{"compound": "Os2Si", "space_group": "I4/mmm", "method": "PBE", "total magnetic moment per atom [μ_B/atom]": 0.00}